crystal; space group; system; method; remark; result
w-AlN; -; Ru replacing Al (Ru_Al), charge -1, spin 1, about C3v symmetry, nucleus: Al with 4 N at 1.85 to 1.92 Å, 2.92 Å from the atom with the most spin, mean of 3 alike; HSE06; "the ground state is unsure; the sign means little, as η is near 1"; "quadrupole coupling eQVzz/h of ²⁷Al -2.26 MHz; field-gradient asymmetry η 0.97"
amorphous indium gallium oxide with an atomic In:Ga ratio of 1:1; -; "In atom (with a share of the trapped electrons; neighbours O at 2.18, 2.20, 2.27 and 2.33 Å; nearest metal Ga at 2.60 Å; 2.45 Å from the defect) at interstitial H (charge -1; as a hydroxyl; nearest metals In at 2.4 Å, Ga at 2.6 Å, In at 2.8 Å, Ga at 3.1 Å and Ga at 3.3 Å)"; HSE06 ΔSCF on r²SCAN geometries; "not checked against measurements; a learned potential made the glass; metals trap two of the electrons, and in HSE06 such forms are almost never as stable as charge +1; without the cell's charged background, about 0.2 eV higher per unit of positive charge"; core-level In 3d binding-energy shift (relative to its element's mean in the defect-free film) -0.23 eV
a-InGaZnO4 cooled at a rate of 3 × 10¹² K/s; -; "H atom (of a hydroxyl; nearest O at 1.021 and 1.56 Å; its O has Ga at 1.95 Å (which has 4 O), Zn at 2.05 Å (4 O), Zn at 2.11 Å (4 O)) at an O vacancy holding two H (charge +2; as one H on metal and a hydroxyl; the missing O was bonded to 2 In and 2 Zn; nearest metals In at 2.1 Å, In at 2.1 Å, Zn at 2.2 Å, Zn at 2.5 Å and Ga at 3.4 Å)"; HSE06 on r²SCAN geometries; "such values missed their lab check, which had only other elements; a learned potential made the glass"; "quadrupole coupling C_Q of ²H 0.147 MHz; field-gradient asymmetry η 0.06"
clean Ru(0001); -; band of the twist of CH2 bonded to C and two Ru (one mode per cell) at the reacting site after the step Et* → CH2=CH2* + H* (earlier: Et is adsorbed alone), cell area 1.0 nm²; PBEsol; "not checked against measurements; the product may have lower forms"; infrared intensity (per cell, field normal to the surface) 3.4 km/mol
Rh(hfac)(CO)2 adsorbed on Rh(100); -; hfac: hexafluoroacetylacetonate; rev-vdW-DF2; -; "longest C-C bond length within the adsorbate 1.53 Å; longest C-F bond length within the adsorbate 1.36 Å"
Si3N4 on (001) silicon; -; "N atom (bonded to 1 H at 1.01 Å and 2 Si at 1.72 to 1.73 Å; bonded to the added H; 0.4 Å into the amorphous Si3N4 from the interface) at interstitial H (charge 0; spin moment 1 μB; 0.3 Å into the Si from the interface) in a stack"; PBEsol ΔSCF on HSE06 geometries; "atoms' shifts narrowly missed their lab check; one small model of the interface; the mean of any spin-split line; the H stays a proton, with its electrons on the stack's own atoms"; core-level N 1s binding-energy shift (relative to the same atom without the defect) 0.21 eV
MoF6* → MoF5* + F* on Mo(321) already carrying 16.2 × 10¹⁴ B adatoms/cm²; -; surface cell area 1.11 nm²; optB88-vdW//rev-vdW-DF2; "the same calculation in rev-vdW-DF2 missed its lab check on clean surfaces' barriers; the surface itself rearranges; the search may have missed a lower arrangement of the layer; DFT didn't follow the whole path"; "activation barrier from the adsorbed reactant 0.99 eV; energy of the transition state relative to the gas-phase reactant -1.25 eV"
rhombohedral LiNbO3; R3c, no. 161; LiNbO3-type structure, under hydrostatic tension; r2SCAN; past the first instability in r2SCAN; volume change (at 4% mean linear strain) 12.5 %
aqueous-phase reaction of HF2⁻ and NH4⁺ with the silicon cluster model SiH2(OH)-SiH3 that breaks the Si–Si bond; -; associative mechanism, 3 additional explicit waters, preformed etchant complex at 1 mol/L; ωB97M-V/SMD//B3LYP-D4; "this method missed its lab check; no saddle was found, so a constrained structure stands in for it"; Gibbs energy of the first transition state relative to the separated reactants (Si-F forms and 2 H transfers, 25 °C) 72.7 kJ/mol
the aqueous cleavage of the Si-N bond of Si(OSiH3)(NH2)2-NHSiH3 (a cluster model of silicon oxynitride) by H2F3⁻; -; 3 further explicit waters, etchant at 1 mol/L, associative path; ωB97M-V/C-PCM//B3LYP-D4; "this method missed its lab check; the change with temperature is unreliable; probably overstates the barrier, as another protonated group would leave first; ωB97M-V's Si-N barriers are far below those from measured etch rates"; log10 of the Eyring rate per bond in s⁻¹ (80 °C, 1 mol/L of etchant) 4.4
zinc blende ZnS; F-43m, no. 216; Ni replacing Zn (Ni_Zn), lowest-energy configuration for each charge state; r2SCAN; not checked against measurements; "lowest principal value of the elastic dipole (positive if it expands the crystal) (charge 0) -2.4 eV; middle principal value of the elastic dipole (positive if it expands the crystal) (charge 0) -2.4 eV; highest principal value of the elastic dipole (positive if it expands the crystal) (charge 0) 0.6 eV"
cubic IrAl; Pm-3m, no. 221; vacancy-mediated Sc diffusion, Al-site substitutional–vacancy pair, vacancy also on the Al site; r2SCAN; "this method missed its lab check; the ideal crystal is unstable in this method"; activation energy of diffusion at a fixed vacancy concentration 3.23 eV
cubic diamond (C); -; As–Be defect pair (As_C–Be_C), charge 0, spin 1/2, about C3v symmetry, nucleus: C with 3 C at 1.52 Å and 1 As at 1.80 Å, 1.8 Å from the atom with the most spin, mean of 3 alike; DD-PBE0 on HSE06 geometries; -; "isotropic ¹³C hyperfine coupling a 7.41 MHz; axial ¹³C hyperfine coupling b (A∥ = a + 2b) 2.85 MHz; net spin on the atom (in its Voronoi cell) 0.021 electrons"
added chlorine atom in amorphous W4N; -; averaged over cells, excluding ZPE; PBEsol on rescaled r²SCAN geometries; "not checked against measurements; a most stable site has a host atom moved to another place, and a lower one may have been missed; a learned potential made the glass"; solution energy at the most stable site (per atom, from Cl2 gas) 0.46 eV
baddeleyite-type HfO2; -; Ba–Ta defect pair (Ba_Hf–Ta_Hf), total magnetic moment 1 μB for q = -2 and 2 μB for q = -3; DD-r²SCAN; "the spin is unsure; the pair isn't bound at some charges; such values missed their lab check"; vertical photoionization energy (electron release from charge -3) 1.39 eV
amorphous oxide with a metal composition of In:Ga:Zn = 2:3:1; -; O atom (neighbours Ga at 1.81 Å (which has 4 O), Ga at 1.97 Å (6 O), In at 2.16 Å (6 O)), quenched, defect-free, sample ID 4, 1 eV broadening applied, energy calibrant: measured ZnO peak; r²SCAN with half a core hole; "not checked against measurements; a learned potential made the glass"; "peak cross-section of the O K-edge absorption (1st of 2 peaks) 0.98 Mb; peak cross-section of the O K-edge absorption (2nd of 2 peaks) 1.13 Mb"
cubic AlAs; F-43m, no. 216; Mn_Al at the Al core of the perfect 60° dislocation, Burgers vector 1/2⟨110⟩, line along ⟨110⟩, glide plane (111), core structure: glide set, with a 5/7 ring and a single period, one defect per 16.1 Å of line; HSE06 on r²SCAN geometries; "the same calculation in r2SCAN missed its lab check in Si; includes the potential of a charged line, which depends on the cell"; binding energy to the dislocation (positive if they attract, charge -1) 0.66 eV
4H-SiC; P63mc, no. 186; Pd replacing Si (Pd_Si), polytype 4H, site Si_h, q = +2, N_def = 1E20 cm^-3, carrier scattering excluded; HSE06 (partly with r²SCAN force constants) + T-matrix and Boltzmann transport; "the same calculation in r2SCAN missed its lab check on dopants that give free carriers; the defect's scattering is probably a little low; from a small supercell, whose images affect the defect strongly"; "lattice thermal conductivity at 300 K (perpendicular to c) 177 W/(m K); lattice thermal conductivity at 300 K (along c) 155 W/(m K)"
tetragonal P42/nmc HfO2 with Tm substituting 6.25% of the cation sites and charge-compensating vacancies on 1.56% of the O sites; -; zero pressure, one Hf30Tm2O63 SQS; HSE06 on r²SCAN+rVV10 geometries; the same calculation in r2SCAN+rVV10 missed its lab check; energy relative to the polar Pca21 phase 40.4 meV per formula unit
alpha-Al2O3; R-3c, no. 167; C–F defect pair (C_O–F_O), charge 0, spin 1/2, about C1 symmetry, nucleus: Al with 4 O at 1.79 to 1.98 Å and 1 C at 1.93 Å, 1.93 Å from the atom with the most spin; PBEsol on HSE06 geometries; -; "quadrupole coupling eQVzz/h of ²⁷Al -13.7 MHz; net spin on the atom (in its Voronoi cell) 0.020 electrons"
one H₂O impurity, intact or dissociated to a hydroxyl pair, in a-Ga-Zn-O (Ga:Zn = 2:1); -; -; DD-PBE0; "a learned potential made the glass; not checked against measurements, and a related check on crystals missed"; standard deviation over sites beside voids of the energy as two hydroxyls less that as the whole molecule 0.39 eV
wurtzite GaN; -; Na replacing Ga (Na_Ga), charge 0, Cs but nearly C3v symmetry, local vibrational mode: the highest of 4, mainly a stretch of N-Na, in a phonon gap; PBEsol at r²SCAN's lattice; its lab check passed, but had no case like this; harmonic wavenumber 474 cm-1
cubic CaF2; -; K interstitial defect (K_i); r²SCAN with HSE06 band edges; "a lower state may be missing; a further charge may be stable"; "highest stable charge 1 e; lowest stable charge 0.00 e"
cubic Y2O3; Ia-3; N on O's site next to a vacancy of Y, charge +1, C1 symmetry, local vibrational mode: the 2nd highest of 3 found about its light atoms, an asymmetric O-N-O stretch; HSE06 at r²SCAN's lattice; "its lab check passed, but had no case like this; the defect has a further local mode, which wasn't calculated"; harmonic wavenumber 954 cm-1
bixbyite In2O3; Ia-3, no. 206; Mg–vacancy defect pair (Mg_In–V_In), on In bonded to 6 O at 2.18 Å on average and In bonded to 6 O at 2.19 Å on average, magnetization 0 μB per cell at charge -2 and 1 μB per cell at charge -3, not the lowest-energy form at charge -2; HISS; "one charge is never the lowest (negative U); the pair isn't bound at some charges; this method missed its lab check"; "transition level above valence band (-2/-3) 2.73 eV; transition level below conduction band (-2/-3) 0.81 eV"
Pt_i in amorphous Si2N2O; -; charge state q = 0, lowest-energy site per supercell, averaged over supercells; r2SCAN; "a learned potential made the glass; the guest binds to a flaw of the glass in some cells"; "Bader charge of Pt -0.38 e; net spin moment 0.0 μB"
Mg at the Cu Σ11 (332) symmetric tilt GB with [1-10] tilt axis (fcc); -; replacing the least crowded copper atom, one solute atom for every 1.20 nm²; r2SCAN; this method missed its lab check; segregation energy from a substitutional site in bulk Cu (negative if bound) -0.48 eV
AlF3 (amorphous); -; ligand transfer F* + TiCl4 → Cl* + TiFCl3, which hands Cl to a top Al atom (originally bonded to 5 F), 1.39 nm² surface cell; transition-state theory on RPBE//r²SCAN+rVV10; "r2SCAN+rVV10 missed its lab check on barriers; a lower path may exist; one site of one small amorphous model; the barrier may be largely the molecule's release from another site"; "log10 of the rate of crossing the barrier in s⁻¹ (from the gas at 1 Torr, per free site, 150 °C) -7.2; log10 of the rate of crossing the barrier in s⁻¹ (from the gas at 1 Torr, per free site, 250 °C) -5.7; log10 of the rate of crossing the barrier in s⁻¹ (from the gas at 1 Torr, per free site, 350 °C) -4.6"
amorphous oxide with a metal composition of In:Ga:Zn = 2:1:2; -; "O atom (bonded to 2 Ga and 1 Zn; 2.50 Å from the defect) at interstitial H (charge +1; as a hydroxyl; nearest metals Ga at 2.5 Å, Ga at 2.5 Å, Zn at 2.6 Å, In at 2.7 Å and In at 2.7 Å)"; r2SCAN; "such values missed their lab check; a learned potential made the glass; includes a lasting rearrangement of the glass"; "quadrupole coupling C_Q of ¹⁷O 5.20 MHz; field-gradient asymmetry η 0.65"
metal-ferroelectric-metal stack of (001)-oriented P4mm PbZr0.5Ti0.5O3 and Cr(001) electrodes at zero bias; -; 17 cation planes thick, ending in (Zr,Ti)O2, ordered alloy, bcc Cr strained to fit the film, abrupt single-domain model, planes counted from the interface that the polarization points away from; r²SCAN+rVV10; not checked against measurements; "density of states at the Fermi level in cation plane 7 1.3e-05 per eV per cation; density of states at the Fermi level in cation plane 8 5.9e-07 per eV per cation; density of states at the Fermi level in cation plane 9 7.4e-06 per eV per cation; density of states at the Fermi level in cation plane 10 1e-05 per eV per cation; density of states at the Fermi level in cation plane 11 0.00020 per eV per cation; density of states at the Fermi level in cation plane 12 0.00023 per eV per cation"
AlAs (F-43m) at 6.25% Be occupancy of the Al site (1.4×10²¹ Be atoms per cm³); -; periodically repeated neutral dopants, lattice constants fixed at the undoped r2SCAN values, no SOC; LAK on r²SCAN geometries; not checked against measurements; number of free holes per dopant 1
β-Si3N4(0001) with 6.0 NH2 and 6.0 NH per nm²; -; band of the symmetric N-H stretch of weakly hydrogen-bonded NH2 bonded to Si (7 modes per cell) at the reacting site before the step N-H* + HfI4 → N-HfI3* + HI, 1.5 nm² cell; r²SCAN+rVV10; such values missed their lab check in r2SCAN+rVV10; "harmonic wavenumber (intensity-weighted mean) 3499 cm-1; harmonic wavenumber with D in place of H 2529 cm-1"